First-principles data

Formula, Case, Theory, Remark, Apparent barrier (transition state vs. separated reactants) [eV], Activation barrier relative to the adsorbed state [eV], "Inhibitor-induced shift in transition-state energy (inhibited minus uninhibited surface, each at its best site) [eV]"
bare (110) face of tungsten, "reaction MoCl5 → MoCl4* + Cl* at a full inhibitor layer of p-toluidine (bound by toluidine → C7H8N* + ½ H2; 2.0 per nm²), less one molecule per cell,, A = 1.48 nm² per cell", optB88-vdW//r2SCAN+rVV10, "not checked against measurements; from a constrained structure, not a true saddle", -6.88, 0.15, -0.89